Calculated properties

α-cristobalite SiO₂(101) with a single-silanol density of 4.9 nm⁻², band of the antisymmetric Hf-Cl stretch of Cl bonded to Hf (mixed with the torsion of OH bonded to Si; one mode per cell) at the reacting site before the step O-HfCl3* + H2 → O-HfHCl2* + HCl (earlier: HfCl4 binds at O-H and loses Cl as HCl), in-plane cell area of 1.6 nm²
functional: HSE06-D3(BJ)
remark: not checked against measurements; less sure, as it couples to atoms that were held
IR intensity per cell from the dynamic dipole normal to the surface: 4.2 km/mol